DFT results

La4ZnAl2 intermetallic in R-3m, (10-11)-oriented surface, 13.4 Å film | GGA-PBEsol | density of states within about 0.2 eV of the Fermi level 1.064 states/eV per atom
Ni5Ga4Al in P4/mmm, (101) surface, 8.5 Å film | HSE12s | density of states within about 0.2 eV of the Fermi level 0.354 states/eV per atom
NiAl2 in Immm | r²SCAN | density of states within about 0.2 eV of the Fermi level 0.263 states/eV per atom | mean Fermi velocity 7.605 10⁵ m/s
ordered Ta0.2Nb0.8Mn in P4/mmm, (101)-oriented surface, 8.9 Å film | GGA-PBEsol | density of states within about 0.2 eV of the Fermi level 0.916 states/eV per atom
Ca2Pd2Bi intermetallic, (100)-oriented film, about 8 Å thick (on the ordered crystal's own axes), with Mg for the outermost Ca | HSE (remark: doubtful) | density of states within about 0.2 eV of the Fermi level 0.276 states/eV per atom
NbV2Ga2 intermetallic in C2/m, (001)-oriented surface, 9.7 Å film | HSE03 | density of states within about 0.2 eV of the Fermi level 0.366 states/eV per atom | spin polarisation near the Fermi level 6.68 % | largest spin moment on one atom 2.424 μB
Sc5AsTe5 in C2/m, (100)-oriented surface, 12.0 Å film | r²SCAN | density of states within about 0.2 eV of the Fermi level 0.621 states/eV per atom
Y2Pd2Ga in P4/mbm, (100) surface, 11.2 Å film | HISS | density of states within about 0.2 eV of the Fermi level 0.441 states/eV per atom
Mn4GaAl5 in C2/m, (100) surface, 17.7 Å film | r²SCAN+rVV10 | density of states within about 0.2 eV of the Fermi level 0.454 states/eV per atom | spin polarisation near the Fermi level -27.91 % | largest spin moment on one atom 4.047 μB
titanium cobalt silicide (TiCo2Si), (110)-oriented film, about 8 Å thick, with Rh for the outermost Co | GGA-PBEsol (remark: doubtful) | density of states within about 0.2 eV of the Fermi level 0.655 states/eV per atom | largest spin moment on one atom 0.634 μB
Pd4AuSn intermetallic in C2/m, (110)-oriented surface, 10.7 Å film | HSE | density of states within about 0.2 eV of the Fermi level 0.295 states/eV per atom
MgPdAu6 intermetallic in I4/mmm, (100)-oriented surface, 4.0 Å film | HSE | density of states within about 0.2 eV of the Fermi level 0.390 states/eV per atom
Sc3CAs in Cmcm, (100)-oriented surface, 5.3 Å film | SOGGA | density of states within about 0.2 eV of the Fermi level 0.865 states/eV per atom
LaCu2GaSn intermetallic in P4/nmm | r²SCAN+SOC (remark: doubtful) | density of states within about 0.2 eV of the Fermi level 0.425 states/eV per atom
Co5InAl4 in P4/mmm, (101) surface, 11.1 Å film | GGA-PBEsol | density of states within about 0.2 eV of the Fermi level 0.660 states/eV per atom | spin polarisation near the Fermi level -20.86 % | largest spin moment on one atom 1.475 μB
ordered InP0.6As0.4 in R-3m | GGA-PBEsol | density of states within about 0.2 eV of the Fermi level 0.476 states/eV per atom | shear modulus (Hill average) 33.68 GPa | Young's modulus (Hill average) 88.41 GPa | elastic constant C11 122.9 GPa | elastic constant C12 51.83 GPa | elastic constant C13 62.93 GPa
AgCu in P4/nmm, (100) surface, 4.3 Å film | vdW-DF-C09 | density of states within about 0.2 eV of the Fermi level 0.257 states/eV per atom
Co4Ni intermetallic in I4/m, (110)-oriented surface, 11.6 Å film | GGA-PBEsol | density of states within about 0.2 eV of the Fermi level 1.090 states/eV per atom | spin polarisation near the Fermi level -70.95 % | largest spin moment on one atom 1.916 μB
Pd2CuIn intermetallic in I4/mmm | vdW-DF3-opt1 | density of states within about 0.2 eV of the Fermi level 0.248 states/eV per atom | mean Fermi velocity 10.18 10⁵ m/s
Zr4CuAs in P4/mcc, (101) surface, 4.1 Å film | r²SCAN | density of states within about 0.2 eV of the Fermi level 1.046 states/eV per atom
palladium platinum germanide (PdPtGe) in P63mc, (10-10)-oriented surface, 7.1 Å film | HSE | density of states within about 0.2 eV of the Fermi level 0.381 states/eV per atom
Ti6Sn2O in P-3m1, (0001) surface, 4.7 Å film | SOGGA | density of states within about 0.2 eV of the Fermi level 1.374 states/eV per atom
SrCoGe2 in R-3m, (11-20) surface, 8.0 Å film | vdW-DF-cx | density of states within about 0.2 eV of the Fermi level 0.877 states/eV per atom | spin polarisation near the Fermi level -1.37 %
Pd2AuCuSn4 intermetallic, (10-10)-oriented film, about 11 Å thick, with Sb for the outermost Sn | HISS+SOC | density of states within about 0.2 eV of the Fermi level 0.374 states/eV per atom